Simulation summary

We ran r²SCAN on V_O defect in the interface region of a-Hf₀.₅Zr₀.₅O₂ on a-SiO₂ (2.7 Å into the amorphous Hf0.5Zr0.5O2 from interface 1, at a site bonded to 2 Hf + 1 Zr) (remark: one site in one model; the glass itself may hold the carrier; includes a wider rearrangement of the stack; not converged with the cell's size; a lower structure may be missing; the same calculation in HSE06 missed its lab check) and found that its defect level (+2/0) above EV of a-Hf₀.₅Zr₀.₅O₂ is 3.80 eV.